Computed values

With PET-OMAD-S (machine-learned potential), we obtain for PdSb2 in Pnnm (-2.4% uniaxial strain along [010]) (remark: without LO-TO splitting) a highest optical phonon frequency at Γ of 214 cm^-1. With r2SCAN, we obtain for weberite-type TaLa3O7 (ε_[100] = +0.5%, uniaxial) (remark: without LO-TO splitting) a highest optical phonon frequency at Γ of 845 cm^-1. Calculations on NbTaSrBa3Se9 in P3m1 with PBEsol (remark: without LO-TO splitting) yield a highest optical phonon frequency at Γ of 276 cm^-1. With SevenNet-l3i5 (machine-learned potential), we obtain for AlNbHf2C4 in Pmmm (remark: without LO-TO splitting) a highest optical phonon frequency at Γ of 723 cm^-1. Calculations on W2Ca3O9 in R-3m with PBEsol (remark: without LO-TO splitting) yield a highest optical phonon frequency at Γ of 922 cm^-1. With r2SCAN, we obtain for NbHf in Fd-3m (remark: without LO-TO splitting) a highest optical phonon frequency at Γ of 163 cm^-1. With PET-MAD-S 1.6 (machine-learned potential), we obtain for Th2NiMgN4 in Pmm2 (+4.5% shear, axes [001] and [100]) (remark: without LO-TO splitting) a highest optical phonon frequency at Γ of 603 cm^-1. With r2SCAN, we obtain for Y2In3Ga3P8 in P3m1 (remark: without LO-TO splitting) a highest optical phonon frequency at Γ of 387 cm^-1.